DFT results

compound  system  functional  remark  result
InGaZnO4 (amorphous, low density, 5.24 g/cm³)  In atom (neighbours O at 2.10, 2.15, 2.20 and 2.32 Å; nearest metal Zn at 3.15 Å; 2.25 Å from the defect) with the most spin in its sphere at an O vacancy holding one H (charge 0; as H on metal; the missing O was bonded to 1 In, 1 Ga and 1 Zn; nearest metals Zn at 2.1 Å, Ga at 2.2 Å, In at 2.3 Å, Zn at 2.8 Å and In at 3.0 Å)  LAK on r²SCAN geometries  not checked against measurements; a learned potential made the glass; the isotropic part lacks core polarization; this form is never the stable one in HSE06  isotropic ¹¹⁵In hyperfine coupling 6788 MHz; principal ¹¹⁵In hyperfine value (smallest in size) 6696 MHz; principal ¹¹⁵In hyperfine value (middle in size) 6707 MHz; principal ¹¹⁵In hyperfine value (largest in size) 6962 MHz
α-cristobalite SiO2(101) with 4.9 single silanols per nm²  Br atom (in Br3Hf; bonded to Hf; accepting an H bond from O; one of 3 alike) of the adsorbed product of the step O-H* + HfBr4 → O-HfBr3* + HBr, coverage 0.61 per nm²  r²SCAN+rVV10  the product may have lower forms  bond length Br-Hf 2.54 Å; hydrogen-bond length from H to its acceptor (accepted from O) 2.40 Å; height above the adsorbate-free surface's top heavy atom 1.5 Å